{"formula": "SiO2 on Si(110)", "case": "Si atom (bonded to 1 O at 1.67 Å and 3 Si at 2.32 to 2.35 Å; 4.1 Å from the defect's centre; 1.0 Å into the Si from the interface) at a Si vacancy (charge 0; 1.0 Å into the Si from the interface) in a stack", "xc": "PBEsol ΔSCF on HSE06 geometries", "remark": "atoms' shifts narrowly missed their lab check; one small model of the interface; atoms move off their sites; the frozen core made Si's shifts 12% too large in test molecules", "final-state contribution to the Si 2p core-level shift relative to the same atom without the defect [eV]": -0.01}
{"formula": "HfO₂ on SiO₂ (both amorphous)", "case": "Si atom (bonded to 3 O at 1.54 to 1.56 Å; 2.2 Å from the defect's centre; 3.6 Å into the amorphous SiO2 from the interface) at an O vacancy (charge +2; 3.1 Å into the amorphous SiO2 from the interface) in a stack", "xc": "PBEsol ΔSCF on HSE06 geometries", "remark": "atoms' shifts narrowly missed their lab check; one small model of the interface; includes a wider rearrangement of the stack; a final state kept from drawing electrons into an empty level; the frozen core made Si's shifts 12% too large in test molecules", "final-state contribution to the Si 2p core-level shift relative to the same atom without the defect [eV]": -0.11}